With HSE06 on r2SCAN geometries, we obtain for an O atom (bonded to 2 In and 2 Zn; 3.06 Å from the defect) at interstitial H (charge -1; as H on metal; nearest metals Zn at 1.7 Å, Zn at 1.8 Å, Zn at 2.8 Å, Zn at 3.0 Å and In at 3.0 Å) in amorphous indium gallium zinc oxide with an atomic ratio of In:Ga:Zn = 1:1:2 (remark: such values missed their lab check; a learned potential made the glass; usually not the lowest form at this charge) a ¹⁷O QCC (C_Q) of -2.39 MHz. With DFT-r2SCAN, we obtain for an O atom (bonded to 1 In and 3 Zn; 2.57 Å from the defect) at interstitial H (charge -1; as H on metal; nearest metals Zn at 1.7 Å, Ga at 1.8 Å, In at 2.6 Å, Ga at 3.0 Å and Zn at 3.0 Å) in amorphous In-Ga-Zn oxide (In:Ga:Zn = 2:1:3) (remark: such values missed their lab check; a learned potential made the glass; usually not the lowest form at this charge) a ¹⁷O QCC (C_Q) of 3.09 MHz and a quadrupole asymmetry parameter η of 0.81. Calculations on an O atom (bonded to 3 In and 1 Zn; 2.80 Å from the defect) at an O vacancy holding two H (charge 0; as two H on metals; the missing O was bonded to 3 In; nearest metals In at 2.0 Å, In at 2.3 Å, In at 2.5 Å, Zn at 2.9 Å and In at 3.4 Å) in non-crystalline In-Zn oxide of metal composition In:Zn = 5:1 with LAK on r2SCAN geometries (remark: such values missed their lab check; a learned potential made the glass) yield a ¹⁷O QCC (C_Q) of 2.65 MHz. With DFT-r2SCAN, we obtain for an O atom (bonded to 1 In and 3 Ga; to 1 In and 2 Ga without the defect; 3.44 Å from the defect) at an O vacancy (charge 0; the missing O was bonded to 2 Ga; nearest metals Ga at 1.7 Å, Ga at 1.7 Å, Zn at 2.7 Å, Ga at 2.9 Å and Zn at 3.1 Å) in amorphous indium gallium zinc oxide with an atomic ratio of In:Ga:Zn = 1:4:1 (remark: such values missed their lab check; a learned potential made the glass) a ¹⁷O QCC (C_Q) of 2.27 MHz and a quadrupole asymmetry parameter η of 0.81. Calculations on an O atom (bonded to 1 In and 2 Ga; to 2 In and 2 Ga without the defect; 2.50 Å from the defect) at an O vacancy holding one H (charge -1; as H on metal; the missing O was bonded to 2 In and 1 Ga; nearest metals Ga at 1.5 Å, In at 2.0 Å, In at 2.6 Å, In at 3.2 Å and Ga at 3.2 Å) in non-crystalline In-Ga oxide of metal composition In:Ga = 2:1 with HSE06 on r2SCAN geometries (remark: such values missed their lab check; a learned potential made the glass; it may ionize in a larger cell; metals trap two of the electrons, and in HSE06 such forms are almost never as stable as charge +1; the sign means little, as η is near 1) yield a ¹⁷O QCC (C_Q) of 4.12 MHz. Calculations on an O atom (bonded to 1 In and 3 Zn at 1.95 to 2.13 Å) in amorphous indium gallium zinc oxide with an atomic ratio of In:Ga:Zn = 1:1:4 (pristine, quenched model 6) with LAK on r2SCAN geometries (remark: such values missed their lab check; a learned potential made the glass) yield a ¹⁷O QCC (C_Q) of -3.29 MHz. Calculations on an O atom (bonded to 1 Ga and 3 Zn; 2.90 Å from the defect) at an O vacancy holding one H (charge -1; as H on metal; the missing O was bonded to 1 In, 1 Ga and 1 Zn; nearest metals Zn at 1.5 Å, Ga at 1.8 Å, In at 2.0 Å, Ga at 2.7 Å and Zn at 3.5 Å) in amorphous indium gallium zinc oxide with an atomic ratio of In:Ga:Zn = 2:1:1 with LAK on r2SCAN geometries (remark: such values missed their lab check; a learned potential made the glass; the structure isn't a minimum in HSE06; it may ionize in a larger cell; metals trap two of the electrons, and in HSE06 such forms are almost never as stable as charge +1) yield a ¹⁷O QCC (C_Q) of 2.92 MHz. With HSE06 on r2SCAN geometries, we obtain for an O atom (bonded to 4 In; 2.70 Å from the defect) at interstitial H (charge +1; as a hydroxyl; nearest metals Ga at 2.3 Å, In at 2.7 Å, In at 2.7 Å, In at 2.9 Å and In at 2.9 Å) in amorphous indium gallium zinc oxide with an atomic ratio of In:Ga:Zn = 3:1:2 (remark: such values missed their lab check; a learned potential made the glass; includes a lasting rearrangement of the glass) a ¹⁷O QCC (C_Q) of 4.68 MHz.